First-principles data

Ti9V5P7Te14 in P3c1; a learned potential, on a structure that the potential relaxed and DFT didn't; V_MLIP (MLIP-relaxed geometry, not DFT-relaxed): 21.76 Å³ per atom; MLIP formation energy (MLIP-relaxed structure, no DFT relaxation): -0.803 eV atom⁻¹; ΔE_MLIP vs. competing phases (MLIP-relaxed, not DFT-relaxed): 58 meV/atom
BaLaSc4Au6Ge6 in P3; a learned potential, on a structure that the potential relaxed and DFT didn't; V_MLIP (MLIP-relaxed geometry, not DFT-relaxed): 20.33 Å³ per atom; MLIP formation energy (MLIP-relaxed structure, no DFT relaxation): -0.708 eV atom⁻¹; ΔE_MLIP vs. competing phases (MLIP-relaxed, not DFT-relaxed): 66 meV/atom
Y2CuN in P4/nmm; a learned potential, on a structure that the potential relaxed and DFT didn't; V_MLIP (MLIP-relaxed geometry, not DFT-relaxed): 18.27 Å³ per atom; MLIP formation energy (MLIP-relaxed structure, no DFT relaxation): -0.835 eV atom⁻¹; ΔE_MLIP vs. competing phases (MLIP-relaxed, not DFT-relaxed): 252 meV/atom
ZrTi5N5 in Cm; a learned potential, on a structure that the potential relaxed and DFT didn't; V_MLIP (MLIP-relaxed geometry, not DFT-relaxed): 10.72 Å³ per atom; MLIP formation energy (MLIP-relaxed structure, no DFT relaxation): -1.691 eV atom⁻¹; ΔE_MLIP vs. competing phases (MLIP-relaxed, not DFT-relaxed): 33 meV/atom
LaY3Sc4N8 in R-3m; a learned potential, on a structure that the potential relaxed and DFT didn't; V_MLIP (MLIP-relaxed geometry, not DFT-relaxed): 13.36 Å³ per atom; MLIP formation energy (MLIP-relaxed structure, no DFT relaxation): -1.851 eV atom⁻¹; ΔE_MLIP vs. competing phases (MLIP-relaxed, not DFT-relaxed): 118 meV/atom
MgZr12HgC6Te4 in P-6; a learned potential, on a structure that the potential relaxed and DFT didn't; V_MLIP (MLIP-relaxed geometry, not DFT-relaxed): 17.78 Å³ per atom; MLIP formation energy (MLIP-relaxed structure, no DFT relaxation): -0.933 eV atom⁻¹; ΔE_MLIP vs. competing phases (MLIP-relaxed, not DFT-relaxed): 30 meV/atom
ScHf5N8 in C2/m; a learned potential, on a structure that the potential relaxed and DFT didn't; V_MLIP (MLIP-relaxed geometry, not DFT-relaxed): 13.11 Å³ per atom; MLIP formation energy (MLIP-relaxed structure, no DFT relaxation): -1.642 eV atom⁻¹; ΔE_MLIP vs. competing phases (MLIP-relaxed, not DFT-relaxed): 156 meV/atom
CsSc4FeIrTe2 in P4/mmm; a learned potential, on a structure that the potential relaxed and DFT didn't; V_MLIP (MLIP-relaxed geometry, not DFT-relaxed): 25.66 Å³ per atom; MLIP formation energy (MLIP-relaxed structure, no DFT relaxation): -0.925 eV atom⁻¹; ΔE_MLIP vs. competing phases (MLIP-relaxed, not DFT-relaxed): 41 meV/atom
WPt14Ge in P2/m; a learned potential, on a structure that the potential relaxed and DFT didn't; V_MLIP (MLIP-relaxed geometry, not DFT-relaxed): 14.95 Å³ per atom; MLIP formation energy (MLIP-relaxed structure, no DFT relaxation): -0.086 eV atom⁻¹; ΔE_MLIP vs. competing phases (MLIP-relaxed, not DFT-relaxed): 99 meV/atom